{"compound": "MoMnAs2", "space_group": "Pmn21, No. 31", "system": "↑↓↑↓ spin order", "method": "HSE06 hybrid DFT", "remark": "doubtful", "relative total energy (ferromagnetic start = 0) [meV per Mn atom]": 249.5}
{"compound": "Ga2Ni3Mn", "space_group": "P-3m1, No. 164", "system": "up-up-down spin configuration", "method": "DFT-LDA", "remark": "doubtful", "relative total energy (ferromagnetic start = 0) [meV per Mn atom]": 9.608}
{"compound": "MnPbBa2O6", "space_group": "P-3m1, No. 164", "system": "up-up-down spin configuration", "method": "DFT (PBEsol)", "remark": "doubtful", "relative total energy (ferromagnetic start = 0) [meV per Mn atom]": -33.11}
{"compound": "MnCu2SbS4", "space_group": "Fmm2, No. 42", "system": "up-up-down spin configuration", "method": "BEEF-vdW", "remark": "doubtful", "relative total energy (ferromagnetic start = 0) [meV per Mn atom]": 62.94}
{"compound": "L21 SnMnCu2", "system": "moments at tetrahedral angles", "method": "DFT-LDA", "remark": "doubtful", "relative total energy (ferromagnetic start = 0) [meV per Mn atom]": 37.27}
{"compound": "MnScAsO", "space_group": "P4/nmm, No. 129", "system": "up-up-down-down spin configuration", "method": "SCAN+rVV10", "remark": "doubtful: it includes the strain energy of another functional's geometry", "relative total energy (ferromagnetic start = 0) [meV per Mn atom]": -166.7}
{"compound": "Mn2GeCl6", "space_group": "C2/m", "system": "spins up-up-down-down", "method": "CAM-B3LYP", "remark": "doubtful: the k-mesh, or the interpolation on it, may be too coarse", "relative total energy (ferromagnetic start = 0) [meV per Mn atom]": -12.04}
{"compound": "TaMnCo2", "space_group": "P4/mmm", "system": "spins up-up-down", "method": "DFT (PBEsol)", "remark": "doubtful", "relative total energy (ferromagnetic start = 0) [meV per Mn atom]": 43.05}
{"compound": "LaPdMnGe2", "space_group": "I-4m2", "system": "spins 120° spiral", "method": "AM05", "remark": "doubtful", "relative total energy (ferromagnetic start = 0) [meV per Mn atom]": 19.21}
{"compound": "Ir6MnTa", "space_group": "P4/mmm, No. 123", "system": "up-up-down spin configuration", "method": "r2SCAN meta-GGA", "remark": "doubtful", "relative total energy (ferromagnetic start = 0) [meV per Mn atom]": 54.26}
{"compound": "PdMnSb4", "space_group": "P2/m, No. 10", "system": "up-up-down-down spin configuration", "method": "DFT (PBEsol)", "remark": "doubtful", "relative total energy (ferromagnetic start = 0) [meV per Mn atom]": 11.49}
{"compound": "Co2MnB4", "space_group": "Immm, No. 71", "system": "magnetic moments in a 90° spiral", "method": "HSE06 hybrid DFT", "remark": "doubtful: it includes the strain energy of another functional's geometry", "relative total energy (ferromagnetic start = 0) [meV per Mn atom]": 22.45}
{"compound": "Al3MnNi2Y3", "space_group": "P-62m, No. 189", "system": "up-up-down spin configuration", "method": "r2SCAN meta-GGA", "remark": "doubtful", "relative total energy (ferromagnetic start = 0) [meV per Mn atom]": -12.27}
{"compound": "Zr2Mn6B", "space_group": "Fm-3m", "system": "spins up-up-down", "method": "r2SCAN meta-GGA", "remark": "doubtful: it includes the strain energy of another functional's geometry", "relative total energy (ferromagnetic start = 0) [meV per Mn atom]": 317.3}
{"compound": "VMnCoS4", "space_group": "Cm, No. 8", "system": "up-up-down spin configuration", "method": "DFT-LDA", "remark": "doubtful: it includes the strain energy of another functional's geometry", "relative total energy (ferromagnetic start = 0) [meV per Mn atom]": 76.76}
{"compound": "SnMnSe4", "space_group": "P2/m, No. 10", "system": "magnetic moments in a 90° spiral", "method": "HSE06 hybrid DFT", "remark": "doubtful", "relative total energy (ferromagnetic start = 0) [meV per Mn atom]": 61.63}